Computed values

Crystal	Symmetry	Case	Functional	Remark	Lowest plasmon excitation energy (polarization-averaged or polarized along the best-conducting direction) [eV]
K2PtSn2	Cmmm	-	r2SCAN+rVV10, for the best-conducting or the mean polarisation	-	9.49
ScTc3C	Pm-3m	wavelength: 633, thickness: 10	PBEsol, for the best-conducting or the mean polarisation	above a zero of ε1 at 1.52 eV that is too damped to count	11.77
CaGa3	I4_1/amd	wavelength: 633, thickness: 10	r2SCAN+rVV10, for the best-conducting or the mean polarisation	-	13.69
PdTeSe	P-3m1	-	r2SCAN+rVV10, for the best-conducting or the mean polarisation	above a zero of ε1 at 5.18 eV that is too damped to count	20.22
LiSb2As	P4/mmm	-	r2SCAN+rVV10, for the best-conducting or the mean polarisation	-	4.94
CaTeBrF	P4/nmm	-	r2SCAN+rVV10, for the best-conducting or the mean polarisation	above a zero of ε1 at 1.37 eV that is too damped to count	4.56
KTl2	P6_3/mmc	-	r2SCAN, for the best-conducting or the mean polarisation	-	9.15
ZrPt2Zn	Fm-3m	-	r2SCAN, for the best-conducting or the mean polarisation	above a zero of ε1 at 2.18 eV that is too damped to count	13.38
RbK7ZnSn	P3m1	wavelength: 633, thickness: 10	r2SCAN, for the best-conducting or the mean polarisation	-	2.28
CsTlPo4	P4/mmm	wavelength: 633, thickness: 10	PBE, for the best-conducting or the mean polarisation	-	9.89
WCrCo2B2	Pmn2_1	wavelength: 450, thickness: 10	PBEsol, for the best-conducting or the mean polarisation	above a zero of ε1 at 0.62 eV that is too damped to count	23.78
PtCdSn	R-3m	-	r2SCAN, for the best-conducting or the mean polarisation	-	12.29